Computed values

* rutile TiO2 with 2 W_Ti + 1 V_Ti per 16 f.u., lowest arrangement found, stress-free, space group Fmmm, the ideal rutile cell's axes a ≤ b: LDA (remark: the same calculation in r2SCAN+rVV10 missed its lab check; functionals disagree on whether it's polar; undoped rutile TiO2 comes out much too soft) ω_soft (E ∥ a) 143 1/cm, polar soft-mode frequency ω_SM along b 143 1/cm, soft-mode frequency (E ∥ c) 68 1/cm, soft-mode dielectric strength normalised to the sum over all polar phonons (E ∥ a) 0.37, soft-mode fraction of the ionic dielectric constant along b 0.37, soft-mode fraction of the ionic dielectric constant along c 0.61
* bare (111)B face of GaAs reconstructed with 2×2 periodicity, reaction PH2C(CH3)3(g) → PHC(CH3)3* + H* (dissociative adsorption) at two atoms of one trimer (bare As and bare As), 1.66 nm² cell: rev-vdW-DF2//r2SCAN+rVV10 (remark: not checked against measurements) E_ads before reaction (negative = bound) -0.41 eV, overall reaction energy, from the separated reactants to the product 0.05 eV
* the reaction CH3OH* → CH2OH* + H* on Mo(110) precovered with 2.3 (EtCp) per nm², 1.75 nm² cell: optB88-vdW//rev-vdW-DF2 (remark: the same calculation in rev-vdW-DF2 missed its lab check on clean surfaces' barriers; any barrier to entering the layer is left out) transition-state energy referenced to the vapor-phase reactant 0.26 eV
* Ga-Zn-O in the amorphous phase (Ga:Zn at. ratio 2:1), random atom, defect-free: LAK ΔSCF on r2SCAN geometries (remark: not checked against measurements; a learned potential made the glass) mean O 1s binding-energy shift of the 4 sites coordinated by 1 Ga and 3 Zn, referenced to the mean for O in the defect-free film 0.01 eV, mean Zn 2p core-level binding-energy shift over 16 sites (relative to the Zn mean in the defect-free film) -0.06 eV, Zn 2p core-level binding energy shift relative to the Zn average in the defect-free film (minimum over 16 sites) -0.33 eV, maximum ΔE_B(Zn 2p) over 16 sites, referenced to the mean for Zn in the defect-free film 0.47 eV, site-to-site variation (1σ) in the Zn 2p core-level shift across 16 sites 0.21 eV